W2S3Te, V substituting for W (next to 5 S and 1 Te) in a sheet, 1 in 12 | r2SCAN+rVV10 (remark: doubtful) | E_vac − E_CBM 5.71 eV
V2MoMn (space group Fm-3m), Ti substituting for V, 6.25% Ti | r2SCAN+SOC | density of electronic states g(E) within roughly 0.4 eV on either side of the Fermi level 0.638 states/eV per atom
palladium vanadium sulfide (Pd3V2S8) (space group P-3m1, #164), nanosheet, 1L | r2SCAN+D3(BJ) | calculated smallest direct gap 2.003 eV
Mg2Ga (space group P-62m), (10-10) surface, 9.4 Å film | r2SCAN | work function φ 3.30 eV